{"formula": "LuVO₃ perovskite", "xc": "r²SCANh", "band gap by r2SCANh [eV]": 1.75, "excess of the least direct gap over the band gap by r2SCANh [eV]": 0.01}
{"formula": "Ba3Ga(BO3)3", "sg": "R-3", "xc": "r2SCAN", "shear modulus [GPa]": 46, "Young's modulus [GPa]": 120}
{"formula": "Ti₂CrRh (201)", "sg": "#123", "xc": "r2SCAN", "surface energy [J/m2]": 2.45}
{"formula": "orthorhombic MgSiN2", "sg": "Pna21", "case": "(100) surface", "xc": "r²SCAN+rVV10", "surface energy [J/m2]": 2.28}